r2SCAN predicts that MgCa3PAsI2 (Pm, monoclinic) has a mean atomic volume of 29.5 Å³ per atom.
rVV10 predicts that Bi4SnS7 (P-3m1, trigonal) (+2.4% uniaxial strain along [11-20]) has a mean atomic volume of 26.8 Å³ per atom.